Simulation summary

formula & symmetry & system & functional & remark & result \\
\hline
amorphous HfO2 with 6.7 OH per nm² & - & surface O atom (bonded to 4 Hf; 3.5 Å below the surface's top heavy atom) & r²SCAN on r²SCAN+rVV10 geometries & one small patch, and a learned potential made the glass & ground-state Bader charge of O -1.30 e; Bader charge of O with the core hole (hole charge included) -0.80 e \\
a-InGaZnO$_4$ at a low density of 5.53 g/cm³ & - & O atom (bonded to 2 In and 1 Ga; 3.21 Å from the defect) at an O vacancy (charge 0; the missing O was bonded to 3 In and 1 Ga; nearest metals In at 1.7 Å, Ga at 1.8 Å, In at 2.4 Å, In at 2.6 Å and Zn at 3.3 Å) & HSE06 on r²SCAN geometries & such values missed their lab check; a learned potential made the glass; the sign means little, as η is near 1 & oxygen-17 quadrupolar coupling C_Q 4.33 MHz \\
SiH$_3$ on the (110) surface of molybdenum precovered with 1.7 (CH$_3$)$_3$CN species per nm² & - & in-plane cell area 1.75 nm² & RPBE//rev-vdW-DF2 & the same calculation in rev-vdW-DF2 missed its lab check on clean surfaces; an adsorbed state may be short-lived; the clean surface's cell may differ in width & E$_{ads}$ − E$_{ads}$(clean surface), positive if weaker -0.02 eV \\
α-cristobalite SiO2(101) with 4.9 single silanols per nm² & - & reaction O-H* + SiMe2(NMe2)2 → O-SiMe2(NMe2)* + HNMe2 (first ligand exchange), 1.63 nm² cell & HSE06-D3(BJ)//r²SCAN+rVV10 & r2SCAN+rVV10 missed its lab check on barriers; a higher saddle may lie on the way & activation barrier from the adsorbed state 0.59 eV; transition-state energy relative to the separated reactants -0.41 eV \\
H-covered Si(100)-(2×1) at 1 ML (one H per dimer atom) & - & reaction Si-H* + Si(nPr)Cl3 → Si-Si(nPr)Cl2* + HCl (ligand exchange on a hydrogen-ended surface), A = 1.18 nm² per surface cell & ωB97M-V//r²SCAN+rVV10 & not checked against measurements & energy of adsorption before reaction, with negative values for bound states -0.47 eV; reaction energy after desorption of the gaseous product, relative to the separated reactants 0.41 eV; reaction energy to the adsorbed product state, referenced to the separated reactants, before desorption 0.20 eV; product desorption energy 0.21 eV \\
Cl-loss channel forming ReO$_2$⁻ in DEA to gaseous ReO$_2$Cl & - & - & r²SCAN-D4//ωB97X-D3(BJ) & not checked against measurements & thermodynamic threshold (T = 0 K) 2.52 eV \\
amorphous In-Ga oxide (In:Ga = 3:1) & - & O atom (bonded to 1 In and 2 Ga; 2.77 Å from the defect) at an O vacancy holding two H (charge 0; as two H on metals; the missing O was bonded to 2 In and 2 Ga; nearest metals Ga at 2.1 Å, In at 2.1 Å, Ga at 2.2 Å, In at 2.5 Å and Ga at 3.3 Å) & HSE06 on r²SCAN geometries & such values missed their lab check; a learned potential made the glass & oxygen-17 quadrupolar coupling C_Q 5.41 MHz \\
the reaction cyclo[CCHCHCHCH]* → CHCHCHCHC* on IrAl(110) & - & - & non-spin-polarized r²SCAN+rVV10//rev-vdW-DF2 in VASP & the same calculation in rev-vdW-DF2 missed its lab check; these minima needn't be the lowest & forward energy barrier measured from the nearest reactant-side minimum along the reaction path 0.764 eV; reverse activation energy relative to the adjacent product-side local minimum 0.134 eV \\
monoclinic ZrO2 & P21/c & Al on Zr's site, charge 0, spin 1/2, about C1 symmetry, nucleus: O with 3 Zr at 2.03 to 2.18 Å, 2.98 Å from the atom with the most spin & PBEsol on HSE06 geometries & a lower, rearranged state exists & ¹⁷O isotropic hyperfine coupling constant -2.27 MHz; ¹⁷O anisotropic HFCC A$_{aniso}$ (A∥ = A$_{iso}$ + 2A_aniso) -5.60 MHz; ¹⁷O quadrupole coupling constant -0.94 MHz; integrated spin magnetization in the atom's Voronoi volume 0.035 electrons \\
Mo single atom + V_Se(top) in free-standing GaSe monolayer & - & - & HSE06+rVV10 on r²SCAN+rVV10 geometries & the same calculation in r2SCAN+rVV10 missed its lab check; the top is a crossing of two electronic states & E$_{TS}$ (through-sheet penetration, free atom = 0) -0.95 eV; transition-state energy for passing through the sheet, relative to an adatom on the pristine sheet -0.26 eV \\
gaseous ZrCl(OH) & - & name: chloro(hydroxo)zirconium & r²SCAN-D4//ωB97X-D3(BJ) & the singlet is spin-contaminated, so the true gap may differ much; a ground state's spin is unsure & S–T gap E$_{singlet}$ − E$_{triplet}$ (without ZPVE) 0.13 eV \\
Ta3N5 & Cmcm & interstitial F & HSE & a lower state may be missing; this method missed its lab check & lowest stable defect charge state -1 e \\
amorphous WO$_3$ with an OH density of 4.1 nm⁻², as a model of native W oxide & - & tricarbonyl(trimethylenemethane)ruthenium adsorbed on a full inhibitor layer of acetic acid (bound by AcOH + OH* → C2H3O2* + H2O; 3.4 per nm²), less one molecule per cell,, A = 1.46 nm² per cell & r²SCAN+rVV10 & not checked against measurements; one patch of a glass that a learned potential made & molecular adsorption energy, E(surface + molecule) − E(surface) − E(molecule) -0.78 eV \\
(110) face of tungsten with a half monolayer of atomic oxygen adsorbed in threefold hollow positions (2×1 periodicity) & - & reaction Hf(NEtMe)4 → C12H31HfN4* + H* (by C-H scission, on the surface's metal atoms; Hf(NEtMe)4 = tetrakis(ethylmethylamido)hafnium), A = 1.13 nm² per cell & RPBE//r²SCAN+rVV10 & not checked against measurements & ΔE$_r$ for forming the adsorbed products from the non-interacting reactants, with the surface annealed 1.15 eV \\
alpha-gallium nitride & - & Ti$_{i}$ defect, charge +2, spin 1, about C3v symmetry, nucleus: Ti with 6 N at 2.12 to 2.34 Å and 6 Ga at 2.34 to 2.65 Å, part of the defect and with the most spin & DD-PBE0 on HSE06 geometries & transition-metal guests' couplings missed their lab check; much of the isotropic part may be the PAW potential's error; the orbital term is left out, and may be large & ⁴⁷Ti isotropic hyperfine coupling constant 28.8 MHz \\
free pair of neutral titanium and germanium atoms & - & lowest-lying state found, measured from the free-atom dissociation limit & scalar-relativistic CCSD(T) & not checked against measurements & two-body interaction energy at 0.25 Å separation 7674.1 eV; two-body interaction energy at 0.3 Å separation 4976.9 eV; two-body interaction energy at 0.35 Å separation 3415.9 eV; two-body interaction energy at 0.4 Å separation 2443.2 eV; two-body interaction energy at 0.45 Å separation 1714.0 eV; two-body interaction energy at 0.5 Å separation 1216.2 eV \\
a shorted capacitor of polar (Pca21) ZrO2 (111) between Cu(111) electrodes & - & 6 cation planes thick, fcc Cu strained to fit the film, abrupt single-domain model, polarization counted from cubic fluorite & LDA on r²SCAN+rVV10 geometries & the same calculation in HSE06 missed its lab check; the electrode is strained by up to 5.3% & φ$_{Bn}$ at the interface where P points from the electrode into the film 1.24 eV; conduction-band offset from the electrode Fermi level (P toward the interface) 1.08 eV; Schottky barrier for holes Φ$_{Bp}$ (P away from the contact) 2.56 eV; p-type Schottky barrier with polarisation pointing towards the interface 2.71 eV \\
a-InGaZnO (In:Ga:Zn = 4:2:3) & - & O atom (neighbours Ga at 1.88 Å (which has 4 O), In at 2.19 Å (5 O), In at 2.33 Å (6 O), In at 2.41 Å (6 O); 2.99 Å from the defect) at an O vacancy (charge +1; the missing O was bonded to 1 In and 2 Ga; nearest metals Ga at 1.8 Å, In at 1.9 Å, Ga at 2.9 Å, In at 3.0 Å and Zn at 3.3 Å) & HSE06 on r²SCAN geometries & not checked against measurements; a learned potential made the glass; this form is never the stable one in HSE06 & A$_{iso}$(¹⁷O) -30.2 MHz; principal ¹⁷O HFCC (smallest in magnitude) -18.2 MHz; intermediate-magnitude principal value of the ¹⁷O hyperfine tensor -18.3 MHz; principal ¹⁷O hyperfine coupling constant of largest magnitude -54.0 MHz \\
gaseous MoCp2(NH2) & - & name: amidobis(cyclopentadienyl)molybdenum & binary-encounter-Bethe (BEB) theory on Hartree-Fock orbitals with an ωB97M-V threshold & not checked against measurements; Hartree-Fock's electronic state may differ from DFT's & k$_{ion}$ (Maxwellian electrons, k$_{BT}$ = 2 eV) 2.5e-15 m³/s; k$_{ion}$ (Maxwellian electrons, k$_{BT}$ = 3 eV) 1.2e-14 m³/s; k$_{ion}$ (Maxwellian electrons, k$_{BT}$ = 5 eV) 5.6e-14 m³/s; k$_{ion}$ (Maxwellian electrons, k$_{BT}$ = 10 eV) 2.4e-13 m³/s \\
the gas-phase dissociative electron attachment e⁻ + TiBr4 → TiBr3 + Br⁻ & - & - & r²SCAN-D4//ωB97X-D3(BJ) & not checked against measurements & thermodynamic threshold (T = 0 K) 0.19 eV \\
gas-phase dissociation CuCp(N2)⁺ → CuCp⁺ + N2 & - & - & ωB97M-V//ωB97X-D3(BJ) & not checked against measurements; a structure keeps a stray imaginary mode & dissociation energy at 0 K 0.93 eV \\
TaC(001)/m-HfO$_2$(001)/TaC(001) stack & - & model's 3 O atoms bonded to three Hf and one Ta in the monoclinic HfO2(001) in a stack & PBEsol on r²SCAN geometries & atoms' shifts narrowly missed their lab check; one small model of the interface; the shift's zero is unsure by a few tenths of an eV & mean O 1s binding energy shift in the initial-state approximation with respect to the average line position in monoclinic HfO$_2$(001) at 3 to 5.5 Å from the metal 0.03 eV; minimum initial-state O 1s core-level shift relative to the mean line position 3 to 5.5 Å from the metal in monoclinic HfO$_2$(001) -0.02 eV; upper end of the range of initial-state oxygen 1s XPS shifts from the mean peak position in monoclinic HfO$_2$(001) at a distance of 3 to 5.5 Å from the metal 0.06 eV \\
α-alumina & R$\bar{3}$c, no. 167 & Mo$_{i}$ defect & HSE & a lower state may be missing; the guest may have taken a host atom's site; this method missed its lab check on levels & ZPL (h⁺ capture at q = +2) 4.38 eV; Franck–Condon shift for hole capture at charge +2 2.87 eV; peak emission energy E$_{em}$ for hole capture at charge +2 (if radiative) 1.52 eV; emission bandwidth at 300 K for hole capture by a center of charge +2 1.05 eV \\
uncovered (0001) face of ruthenium & - & C atom (in C8H10O2Ru; bonded to 3 H and C; one of 2 alike) of the adsorbed product of the step Ru(dmbd)(CO)3 → Ru(dmbd)(CO)2* + CO* (dmbd = 2,3-dimethylbutadiene), adsorption density 0.99 nm⁻² & r²SCAN ΔSCF on r²SCAN+rVV10 geometries & not checked against measurements; the product may have lower forms & initial-state part of the C 1s shift (relative to C bonded to 3 H and C in gaseous Ru(dmbd)(CO)3, after adding the adsorbate-free surface's work function) 0.16 eV \\
S-substitutional As in freestanding ML 1T-ZrS$_2$ & - & - & r²SCAN+rVV10 & a lower bound, as the guest's own compounds aren't counted; not checked against measurements & formation energy of the neutral defect (Zr-rich, As from solid As) 0.48 eV; formation energy of the neutral defect (S-rich, As from solid As) 3.08 eV \\
Cl-terminated Si$_{0.5}$Ge$_{0.5}$(100)-(2×1) with one Cl per dimer atom & - & etch step Cl2(g) → Cl (on the site's neighbour Ge and the site's own Ge) + Cl (on the site's own Ge), with the surface's Ge-Ge parted (the first reaction of Cl2 near the Ge-Si back bond of (*Ge)(*Si)GeCl2; once the site has reacted with 1 Cl2), at a site with one Ge that starts bonded to Cl at 2.18, Cl at 2.27, Si at 2.44 and Ge at 2.52 Å, 1.22 nm² cell & r²SCAN+rVV10 & this method missed its lab check on barriers; another bond may react more easily; includes the strain of a crowded layer; one random arrangement of the alloy & energy barrier from the adsorbed reactants to the transition state 0.56 eV; transition-state energy relative to the separated reactants 0.34 eV; reverse activation barrier 2.26 eV; overall activation energy (maximum energy increase from any state to any subsequent state) 0.56 eV \\
Al2O3 on As-terminated In0.5Ga0.5As(001) & - & Ga atom (bonded to 4 As at 2.49 to 2.83 Å; 2.5 Å from the defect's centre; 2.5 Å into the In0.5Ga0.5As from the interface) at an As dangling bond (backed by one As, one Ga and one In) (charge -1; 1.0 Å into the In0.5Ga0.5As from the interface) in a stack & PBEsol ΔSCF on HSE06 geometries & atoms' shifts narrowly missed their lab check; one small model of the interface; the alloy is an ordered stand-in & Ga 2p CLS vs. the same atom with the defect absent -0.38 eV; initial-state Ga 2p binding energy shift relative to the same atom in the defect-free structure -0.40 eV; Ga 2p ΔBE, final-state part (with defect minus without, same atom) 0.02 eV \\
one Ge atom filling a single Al vacancy in the top atomic layer of the Al-terminated (110) facet of Al$_3$Ti & - & - & rev-vdW-DF2 & this method missed its lab check on pure metals & substitutional energy of Ge at the Al site (μ_Ge and μ_Al from the pure solids) -0.46 eV; E$_{segr}$ from a like site at 5.4 Å depth to this site (negative if exothermic) -0.37 eV \\
amorphous SiOCN containing 11 atomic percent hydrogen (modeled as Si$_{40}$O$_{40}$N$_{18}$C$_{10}$H$_{14}$) & - & reaction Si-C + HF → Si-F + H-C of one molecule with one Si-C bond, at the bond with the lowest TS energy found & r²SCAN on r²SCAN+rVV10 geometries & barely checked against measurements; the glass is a bond-switching model; probably about 0.2 eV too low, to judge by coupled cluster on molecules & E$_{act}$ with respect to the molecule's most favorable state next to the bond 1.12 eV \\
bare RuAl(110) & - & C atom (bonded to 2 H and C, and to Ru of the surface) of intact adsorbed C2H4, coverage 1.00 per nm² & r²SCAN ΔSCF on r²SCAN+rVV10 geometries & its lab check passed, but had no case like this & C 1s binding energy (referenced to the Fermi level, calibrated to one measured line) 283.52 eV \\
a-InGaZnO (In:Ga:Zn = 2:1:1) & - & O atom (bonded to 4 In; to 3 In without the defect; 3.53 Å from the defect) at interstitial H (charge -1; as a hydroxyl; nearest metals In at 2.8 Å, In at 2.8 Å, In at 2.9 Å, In at 3.0 Å and In at 3.1 Å) & HSE06 on r²SCAN geometries & such values missed their lab check; a learned potential made the glass; it may ionize in a larger cell; metals trap two of the electrons, and in HSE06 such forms are almost never as stable as charge +1; includes a lasting rearrangement of the glass & oxygen-17 quadrupolar coupling C_Q 2.56 MHz \\
monoclinic (P21/c) Hf0.5Zr0.5O2 with Ce on 6.25% of the cation sites & - & clamped to the polar phase's (001) plane at +2% biaxial strain, in its own lowest orientation, one quasi-random Hf15Zr15Ce2O64 cell & GGA-PBEsol & not checked against measurements & total energy difference with respect to the Pca2_1 ferroelectric film -73.7 meV per formula unit \\